First-principles data

- ordered K0.5Na0.5TlO (space group Cm, monoclinic): SevenNet-l3i5 (machine-learned potential) lowest optical-branch frequency at the BZ center (negative for an imaginary mode) 42.66 cm^-1
- BaCuZn2(11-20) slab (space group R-3m, rhombohedral), 8.5 Å film: SOGGA (remark: doubtful: it includes the strain energy of another functional's geometry) surface energy 0.90 J/m²